Computed values

With r²SCAN, we obtain for the 121Sb Mössbauer parameters of tetragonal CaRuSb (P4/nmm, no. 129) a Sb IS vs. InSb of 2.24 mm/s, a Sb quadrupole interaction eQV_zz of 2.04 mm/s, an antimony electric field gradient (Vzz) of -4.66 ×10²¹ V/m² and a quadrupole asymmetry parameter for antimony of 0.00.
Calculations on monoclinic NaTl2YF6 (C2/m, no. 12) with r²SCAN yield a cell volume per atom of 17.1 Å3/atom.
With r²SCAN, we obtain for tetragonal Ca2Rh3CuSb4 (P-4m2, no. 115) an interband ε2 at 0.5 eV of 59, an interband ε2 at 0.75 eV of 37, an interband ε2 at 1 eV of 24, an interband ε2 at 1.25 eV of 19, an interband ε2 at 1.5 eV of 14 and an interband ε2 at 2 eV of 8.0.
With r²SCAN, we obtain for tetragonal CeAuO (P4/nmm, no. 129) an E_form of -2.37 eV/atom.
With r²SCAN, we obtain for orthorhombic CaAgGa3 (Cmcm, no. 63) a calcium electric field gradient (Vzz) of 1.46 ×10²¹ V/m², a quadrupole asymmetry parameter for calcium of 0.09, a Ca NQCC (absolute value) of 1.44 MHz, a highest NQR transition frequency for Ca of 0.309 MHz, a silver electric field gradient (Vzz) of -5.06 ×10²¹ V/m² and a quadrupole asymmetry parameter for silver of 0.95.
With r²SCAN, we obtain for cubic VIrGe (F-43m, no. 216) a Bader volume averaged over V sites of 10.3 Å³, a Bader volume averaged over Ir sites of 22.5 Å³ and a Bader volume averaged over Ge sites of 15.9 Å³.
Calculations on orthorhombic Y2InGe2 (Cmmm, no. 65) with r²SCAN yield an yttrium electric field gradient (Vzz) of 4.07 ×10²¹ V/m², a quadrupole asymmetry parameter for yttrium of 0.60, an indium electric field gradient (Vzz) of 6.13 ×10²¹ V/m², a quadrupole asymmetry parameter for indium of 0.45, an In NQCC (absolute value) of 114 MHz and a highest NQR transition frequency for In of 18.8 MHz.
Calculations on Sc4PdAl12 (Im-3m) with r²SCAN yield a plasma frequency of 2.78 eV, an rms band velocity at the Fermi level of 4.06 ×10⁵ m/s and a ρλ of 28.8 ×10⁻¹⁶ Ω m².
Calculations on monoclinic C6H5FN2O (P2_1/c, no. 14) with r²SCAN+rVV10 yield an E_form of -0.18 eV/atom.
Calculations on orthorhombic Cs2SrPu2O7 (Aem2, no. 39) with r²SCAN+U yield an E_form of -2.82 eV/atom.
Calculations on cubic Sr2ZnIn (Fm-3m, no. 225) with r²SCAN yield a reflectance dip wavelength of 660 nm and a R at the reflectance dip of 55 %.
Calculations on orthorhombic CaRuO3 (Pnma, no. 62) with r²SCAN yield a bare Drude plasma energy of 2.51 eV, a lowest principal unscreened plasma frequency of 2.42 eV, a lowest plasmon frequency of 1.36 eV, an energy width of the transparent range above the plasmon of 0.54 eV, a solar absorptivity of the opaque material of 67 % and a VLT (10 nm film) of 70 %.